{"formula": "Se4 Sn1 Ti1", "sg": "P-3m1", "xc": "PBE+rVV10L", "DOS near E_F (about ±0.2 eV) [states/eV per atom]": 0.221}
{"formula": "B11 ZrAg", "sg": "P4/nmm", "case": "-1.5% biaxial strain parallel to (100)", "xc": "PBEsol", "DOS near E_F (about ±0.2 eV) [states/eV per atom]": 0.565, "average Fermi velocity [10⁵ m/s]": 4.872, "strain energy [meV per atom]": 3.929, "mean in-plane stress σ_∥ (positive = tensile) [GPa]": -2.170}